DFT results

4H-polytype SiC(11-20) covered by H, reaction H* → H(g) (desorption of a radical) at a surface Si atom, 1.07 nm² simulation cell by ωB97M-V//r²SCAN+rVV10 (remark: not checked against measurements) → E_des 4.17 eV
Ge:P (Fd-3m, 3.12 at.% substitutional, N_P = 1.4×10²¹ cm⁻³), neutral dopants in a periodic supercell, undoped r2SCAN lattice parameters, without SOC, CBM taken at L by LAK on r²SCAN geometries (remark: not checked against measurements) → height of the Fermi level above the conduction band bottom for rigid-band doping of the pure crystal to the same free-electron density 0.487 eV, rigid-band density of states at the Fermi level of the undoped host at the same electron concentration 7.5e+21 per eV per cm³
amorphous phase of InGaZnO4 (270 K/ps quench), Zn atom (bonded to 4 O; 2.38 Å from the defect) at interstitial H (charge -1; as a hydroxyl; nearest metals Zn at 2.4 Å, Zn at 2.5 Å, Ga at 2.5 Å, Zn at 2.9 Å and Zn at 3.1 Å) by r2SCAN (remark: such values missed their lab check; a learned potential made the glass; metals trap two of the electrons, and in HSE06 such forms are almost never as stable as charge +1) → ⁶⁷Zn NQCC (C_Q) -19.5 MHz, electric field gradient asymmetry parameter 0.54
Σ39 (111) twist grain boundary in diamond-cubic Si by PBEsol (remark: not checked against measurements; the cut leaves faces that lie above the crystal's plain ones) → ideal work of separation 2.65 J m⁻²
gaseous HfCpCl⁻, doublet, anion of: chloro(cyclopentadienyl)hafnium by ωB97X-D3(BJ) → shortest center-to-ligand Hf-C distance 2.459 Å, largest Hf–C separation between centre and ligand 2.580 Å, interatomic distance d(Hf-Cl) 2.404 Å, Cl–Hf–Cp bond angle 178 deg
gas-phase dissociative electron attachment e⁻ + PdCl2(PMe3) → PdCl(PMe3) + Cl⁻ by B2GP-PLYP-D3(BJ)//ωB97X-D3(BJ) (remark: not checked against measurements) → thermodynamic threshold energy at 0 K -0.10 eV
N-site vacancy defect within a 180° ferroelectric domain wall lying in the (21-30) plane of wurtzite AlN, IDB*, kink density 1 per 2.5 cells, wall displacement via kink migration, charge +3, wall coverage one defect per 82 Å² by r²SCAN+rVV10 (remark: not checked against measurements; one structure has almost no gap; uncorrected for its images' field, which can attract the wall) → ΔE‡ of the domain-wall step through the defect, easier direction 0.544 eV, domain-wall step barrier through the defect, harder direction 0.553 eV, highest overall energy barrier for domain-wall motion past the defect in the easier direction 1.576 eV, overall DW propagation barrier across the defect site (harder direction) 2.055 eV
unsupported 8-cation-layer Hf0.5Zr0.5O2 (011) slab cleaved from the centrosymmetric orthorhombic Pbcn phase, indices defined for lattice constants 4.9, 5.7, 5.2 Å, hafnium and zirconium occupying alternate planes, nothing adsorbed by r²SCAN+rVV10 (remark: not checked against measurements) → ⟨dM–O⟩ for μ_2-O at the lower-E_vac surface 1.98 Å, mean net Bader charge of O with 2 nearest-neighbor cations at the face with the lower E_vac -1.25 e, ⟨dM–O⟩ for μ_3-O at the lower-E_vac surface 2.07 Å, mean net Bader charge of O with 3 nearest-neighbor cations at the face with the lower E_vac -1.32 e
reaction [Ga(C2HO4)(H2O)5]²⁺ ⇌ [Ga(C2O4)(H2O)4]⁺ + H2O + H⁺ in aqueous solution, ligand, in any protonation state: oxalate by PBE0-D3(BJ)/SMD//B3LYP-D4 with no outer waters and a literature proton hydration energy (remark: the same calculation in ωB97M-V/SMD missed its lab check; the method's mean absolute error on like measurements is 4.1 log units) → pK_a at 25 °C -6.7
CHNH2 on the (0001) surface of ruthenium by optB88-vdW//rev-vdW-DF2 (remark: the same calculation in rev-vdW-DF2 missed its lab check) → formation energy E_f with respect to gaseous CH4, NH3 and H2 0.50 eV
near-interfacial V_O in an amorphous HfO2/In2O3 bilayer, both layers amorphous, at a depth of 0.5 Å in amorphous In2O3 from interface 2, with 1 Hf and 2 In nearest neighbors by HSE06 (remark: one site in one model; one charge is only metastable; a nearby site is lower; a lower state of another sort isn't counted; not converged with the cell's size; a lower structure may be missing; this method missed its lab check) → (+2/+1) charge transition level above the a-In2O3 VBM 3.25 eV, thermodynamic transition level (+2/+1), energy below the conduction band minimum of amorphous In2O3 -1.21 eV, (+2/+1) charge transition level above the a-HfO2 VBM 3.26 eV, thermodynamic transition level (+2/+1), energy below the conduction band minimum of amorphous HfO2 2.30 eV
a-In–Ga–Zn–O with cation ratio In:Ga:Zn = 1:3:2, Zn atom (neighbours O at 1.94, 1.97, 2.09 and 2.49 Å; nearest metal In at 2.92 Å; 2.02 Å from the defect) at an O vacancy (charge +1; the missing O was bonded to 1 In, 1 Ga and 1 Zn; nearest metals Ga at 1.7 Å, Zn at 2.0 Å, In at 2.5 Å, Ga at 3.1 Å and In at 3.5 Å) by LAK on r²SCAN geometries (remark: a learned potential made the glass; this form is never the stable one in HSE06) → s-channel spin population in the atom's projector augmented-wave sphere 0.019 electrons, p-orbital spin population in the atom's PAW sphere 0.034 electrons, d-orbital spin population in the atom's PAW sphere 0.014 electrons
Gd-doped polar orthorhombic ZrO2 (Pca2₁) with Gd on 6.25% of cation sites and charge-compensating vacancies on 1.56% of O sites, biaxially strained (-1%) (001) film, one Zr30Gd2O63 special quasi-random supercell, monodomain state, direction 1 the long axis and direction 3 the polar axis, with P measured from fluorite by LDA (remark: not checked against measurements) → stiffness coefficient C44 63 GPa, stiffness coefficient C55 72 GPa, stiffness coefficient C66 114 GPa
C2H2 adsorbed at the fluorinated (-111) face of monoclinic HfO2, 18.3 F per square nanometre, intact molecule, surface coverage 0.76 nm^-2 by r²SCAN+rVV10 (remark: not checked against measurements; the surface is metastable, as it has a lower form) → adsorption energy (negative if bound) -0.39 eV
α-cristobalite SiO2(101) slab with 4.9 single Si–OH groups per square nanometer of surface, reaction O-H* + SiH2I2 → O-SiHI2* + H2 (first ligand exchange), computational cell spanning 1.63 nm^2 by transition-state theory on HSE06-D3(BJ)//r²SCAN+rVV10 (remark: r2SCAN+rVV10 missed its lab check on barriers) → base-10 logarithm of the forward reaction rate (s⁻¹ per vacant site) for the gaseous reactant at 1 Torr and 100 °C -10.8, base-10 logarithm of the forward reaction rate (s⁻¹ per vacant site) for the gaseous reactant at 1 Torr and 200 °C -8.5, base-10 logarithm of the forward reaction rate (s⁻¹ per vacant site) for the gaseous reactant at 1 Torr and 300 °C -7.0, base-10 logarithm of the forward reaction rate (s⁻¹ per vacant site) for the gaseous reactant at 1 Torr and 400 °C -6.0, decadic logarithm of the unimolecular rate constant (s⁻¹) for reaction of the adsorbed complex at 100 °C -7.7, decadic logarithm of the unimolecular rate constant (s⁻¹) for reaction of the adsorbed complex at 200 °C -3.6
Cu_6 on clean Ge(100)-p(2×2) with buckled dimers, lowest-lying isomer found, unreacted with the support by HSE06+D3(BJ)//r²SCAN+rVV10 (remark: the same calculation in r2SCAN+rVV10 missed its lab check; an atom lies within the surface) → binding energy per atom relative to free atoms (positive = bound) 2.95 eV, energy required to break up into separate 4- and 2-atom clusters on the surface 0.05 eV
SiHOH on the (111) surface of molybdenum by rev-vdW-DF2 (remark: this method missed its lab check) → formation energy E_f with respect to gaseous H2O, SiH4 and H2 -3.02 eV
two-atom system of uncharged B and Re in free space, lowest state found, impact parameter b = 0, vs. Ecm by scalar-relativistic MP2 (remark: not checked against measurements; lacks spin-orbit coupling, which matters here) → distance of closest approach at 1 eV 1.404 Å, distance of closest approach at 3 eV 1.348 Å, distance of closest approach at 10 eV 1.223 Å, distance of closest approach at 30 eV 1.050 Å, distance of closest approach at 100 eV 0.820 Å, distance of closest approach at 300 eV 0.615 Å
a-In–Ga–Zn–O with cation ratio In:Ga:Zn = 1:1:4, Zn atom (bonded to 4 O; 3.61 Å from the defect) at interstitial H (charge -1; as a hydroxyl; nearest metals Ga at 2.5 Å, Zn at 2.6 Å, Zn at 2.6 Å, In at 2.6 Å and Zn at 2.7 Å) by r2SCAN (remark: such values missed their lab check; a learned potential made the glass; it may ionize in a larger cell; metals trap two of the electrons, and in HSE06 such forms are almost never as stable as charge +1) → ⁶⁷Zn NQCC (C_Q) 10.9 MHz, electric field gradient asymmetry parameter 0.75
the gas-phase reaction Si(OCH3)3(CH2CH2CH3) + Si(CH3)(OSiH3)3 → Si(CH3)(OCH3)2(CH2CH2CH3) + Si(OCH3)(OSiH3)3, second reactant: a molecular model of a methyl; surface modeled: a low-k organosilicate by transition-state theory with Eckart tunneling on PW6B95-D3(BJ)//ωB97X-D3(BJ) (remark: not checked against measurements) → log10 k_HPL at 100 °C (k in cm³/molecule/s) -47.0, log10 k_HPL at 200 °C (k in cm³/molecule/s) -41.0, log10 k_HPL at 300 °C (k in cm³/molecule/s) -37.0, log10 k_HPL at 400 °C (k in cm³/molecule/s) -34.2
(0001) face of beta-Si3N4 bearing 6.0 fluorine atoms and 6.0 NH per square nanometer, reaction Si* + F* + CH3OH(g) → Si(OCH3)* + HF(g) at a top Si atom (originally bonded to 3 N and 1 F), in-plane supercell area: 1.50 nm2 by ωB97M-V//r²SCAN+rVV10 (remark: not checked against measurements) → ΔE_uptake of the ligand 0.33 eV
fluorinated hexagonal wurtzite (P6_3mc) ZnO(10-10) with 11.9 F/nm², reaction Zn(SCH3)* + F* → Zn vacancy + ZnF(SCH3)(g) at a top Zn atom (originally bonded to 4 F and 1 O), in-plane supercell area: 1.34 nm2 by rev-vdW-DF2//r²SCAN+rVV10 (remark: not checked against measurements; the surface is metastable, as it has a lower form) → desorption energy of the volatile etch product 2.64 eV
Al-terminated L10 TiAl(001) with a flat, clean surface, 1×1 surface unit cell by LAK + Boltzmann transport (remark: the same calculation in r2SCAN missed its lab check on pure metals) → 1 − p, with p the Fuchs specularity parameter (0 for specular reflection) 0.020, excess resistivity × film thickness per surface, thick-film limit 0.26 μΩ cm nm, diffuse fraction (1 − p) for the unrelaxed atomic positions, 0 for mirror-like reflection 0.020, fully diffuse value of one surface's contribution to (ρ − ρ0)d in a thick film 12.91 μΩ cm nm
platinum silicide in Pnma, substitutional titanium impurity at the silicon site (Ti_Si) by r²SCAN + defect scattering theory (remark: not checked against measurements; the crystal distorts easily, so it may depend on the cell) → isotropic average of the dilute-limit defect resistivity per at.% 30.3 μΩ cm per at.%
surface dissociation step SiClCH3* + * → SiCH3* + Cl* on Ni/Si-terminated NiSi(111) by harmonic transition-state theory on r²SCAN+rVV10//rev-vdW-DF2 (remark: the same calculation in rev-vdW-DF2 missed its lab check on barriers) → log10 kf(200 °C) in s⁻¹ 10.4, log10 kf(300 °C) in s⁻¹ 10.8, log10 kf(400 °C) in s⁻¹ 11.1, common logarithm of the rate constant of the back reaction in s⁻¹ per site, at 300 °C and unit coverages 1.3
wurtzite-type GaN with scandium on 33.3% of the cation sites, segregated to every second (0001) plane, supercell of Ga32Sc16N48, σij = 0 for all components by r²SCAN+rVV10 (remark: not checked against measurements) → basal-plane static dielectric constant at fixed strain 10.94, static dielectric constant along c at fixed strain 12.21
hydrogenated amorphous silicon (a-Si:H) containing 10% hydrogen (H12Si108 supercell), reaction Si-Si + HF → Si-F + H-Si of one molecule with one Si-Si bond, at one 2.43 Å bond picked for a low product, with the attacked Si bonded to 4 Si, and the leaving Si to 4 Si at angles of 62°, 91° and 119° to the bond by r²SCAN+rVV10 (remark: barely checked against measurements; a learned potential made the glass; other bonds change too; probably about 0.2 eV too low, to judge by coupled cluster on molecules; the highest of 2 saddles) → activation energy relative to the molecule's lowest-energy state next to the bond 0.29 eV
polar orthorhombic (Pca21) ZrO2 with Ga on 3.12% of the cation sites, Sc on 3.12% of the cation sites and compensating vacancies on 1.56% of the O sites, stress-free, one quasi-random Zr30GaScO63 cell, uniform polarization reversal through the tetragonal structure by r²SCAN+rVV10 → mean anion travel with respect to the cation sublattice 0.507 Å, average effective charge carried by an anion during switching -1.98 e
step W(CH3)* + H* ⟶ CH4* + W* on the W(110) slab by optB88-vdW//rev-vdW-DF2 (remark: the same calculation in rev-vdW-DF2 missed its lab check; only an estimate, as no saddle converged) → ΔE‡ from the separately adsorbed reactants 0.86 eV
adsorbed SiI4 on hydroxylated anatase-TiO2(001), 4.7 terminal OH/nm², intact molecule, surface coverage 0.78 nm^-2 by RPBE-D3//r²SCAN+rVV10 (remark: not checked against measurements; the real surface's reconstruction is left out) → adsorption energy (negative if bound) -0.74 eV
amorphous In-Ga oxide (In:Ga = 2:1), O atom (bonded to 3 In and 1 Ga; 2.64 Å from the defect) at an O vacancy holding two H (charge +2; as one H on metal and a hydroxyl; the missing O was bonded to 4 In; nearest metals In at 2.1 Å, In at 2.2 Å, In at 2.3 Å, In at 2.6 Å and In at 3.6 Å) by r2SCAN (remark: not checked against measurements; a learned potential made the glass; without the cell's charged background, about 0.2 eV higher per unit of positive charge; with the core hole its sign may differ) → O 1s binding energy shift in the initial-state approximation, relative to the O mean in the pristine film 0.13 eV, initial-state O 1s core-level shift (CLS) from the same atom's binding energy in the pristine structure 0.13 eV
formation of EtCp_ads and H_ads from EtCpH_ads on the Ir(111) slab, EtCpH: 1-ethylcyclopentadiene by r²SCAN+rVV10//rev-vdW-DF2 (remark: the same calculation in rev-vdW-DF2 missed its lab check) → forward barrier Ea,fwd, referenced to the adsorbed reactant 0.60 eV, ETS relative to the gas-phase reactant -2.40 eV